DFT results

When the gas-phase ion-pair dissociation e⁻ + TiOCl2 → TiOCl⁺ + Cl⁻ + e⁻ is calculated with r²SCAN-D4//ωB97X-D3(BJ) (remark: not checked against measurements), the thermodynamic threshold (T = 0 K) is 9.03 eV. We ran r2SCAN meta-GGA on In2O3 (space group Ia-3) with 6.25% of the In atoms replaced by W (1.9×10²¹ cm⁻³) (r2SCAN cell dimensions of the dopant-free crystal, periodic neutral dopants on 6-coordinate sites with O ligands, local point group 2, spin-orbit effects excluded) (remark: not checked against measurements; another form is close in energy, and other methods may prefer it) and found that its doping-induced valence-band-edge shift ΔE_v for the lowest split component (majority spin) is -0.187 eV, its majority-spin spectral weight of the lowest VBM sublevel is 41 %, its ΔE_VBM (doped − undoped, 2nd-lowest sublevel, maj. spin) is -0.091 eV and its spectral weight of the 2nd-lowest sublevel of the split VB edge for majority spin is 43 %.